Simulation summary

* Ge2SbScTe5 (space group P3m1), neutral Te vacancy (next to 6 Ge), simulation box of 36 atoms: rVV10 calculated highest occupied to lowest unoccupied eigenvalue gap 0.265 eV
* titanium dioxide (space group Imma), Ti-site Er, +3% biaxial strain in the (100) plane, 1/10 doping: PBE0+D3(BJ) calculated highest occupied to lowest unoccupied eigenvalue gap 1.615 eV, total spin moment ms of the cell 4 Bohr magnetons, largest local spin magnetic moment μ_spin 3.358 Bohr magnetons
* CHgOSn (space group R3m), neutral Hg vacancy, simulation box of 64 atoms: r²SCAN+D3(BJ) (remark: doubtful: the moment doesn't fit the electron count, so bands are partly filled on this k-mesh) calculated highest occupied to lowest unoccupied eigenvalue gap 0.000 eV
* ordered Sn0.125Si0.375Ge0.5 (space group Pmm2), neutral Si vacancy (site 2 of 2), simulation box of 32 atoms: PBEsol calculated highest occupied to lowest unoccupied eigenvalue gap 0.000 eV